{"compound": "RbSmS₂(0001)/Ge₂Sb₂Te₅(0001) stack", "method": "r²SCAN+rVV10", "work of separation [J/m²]": 0.226, "shortest distance across [Å]": 3.81, "interface dipole [eV]": -1.96}